* La6NO5 in C2/m, #12, (010) surface, 16.3 Å slab: DFT (PBEsol) electron work function 2.6 eV
* VW8 in I4/mmm, #139, (110) surface, 19.9 Å slab: r2SCAN+rVV10 electron work function 4.9 eV
* half-Heusler MgPdSb, (110) surface, 6.6 Å slab: r2SCAN+SOC electron work function 4.4 eV
* NbW3 in Fm-3m, #225, (110) surface, 4.5 Å slab: DFT (PBEsol) electron work function 4.5 eV
* La4Cu2O in I4/mmm, #139, (100) surface, 7.4 Å slab: r2SCAN meta-GGA electron work function 2.6 eV
* ThNiPb in F-43m, #216, (110) surface, 7.0 Å slab: r2SCAN meta-GGA electron work function 3.5 eV
* MgNi6Ge6 in P6/mmm, #191, (10-11) surface, 7.6 Å slab: DFT (PBEsol) electron work function 4.7 eV
* TaRh6Pt5 in Cmmm, #65, (010) surface, 5.8 Å slab: r2SCAN meta-GGA electron work function 5.1 eV
* PtAg2Cu3 in R3m, #160, (11-20) surface, 6.8 Å slab: DFT (PBEsol) electron work function 4.6 eV
* Mg8Bi in I4/mmm, #139, (100) surface, 4.9 Å slab: HSE06 hybrid DFT electron work function 3.5 eV
* Ir3Ni in I4/mmm, #139, (100) surface, 9.4 Å slab: r2SCAN meta-GGA electron work function 5.5 eV
* AgCu4Al3 in P3m1, #156, (11-20) surface, 5.5 Å slab: vdW-DF2 electron work function 4.2 eV
* CoTeI in Pmmn, #59, isolated sheet, 1 monolayer: rVV10 electron work function 5.3 eV
* YZr5In6 in Immm, #71, (001) surface, 6.7 Å slab: DFT (PBEsol) electron work function 3.9 eV
* Rh3NiB2 in C2/m, #12, (100) surface, 10.9 Å slab: r2SCAN+rVV10 electron work function 4.9 eV
* LaPdGe2, thin film exposing the (001) face, approximately 9 Å thick: DFT (PBEsol) electron work function 3.9 eV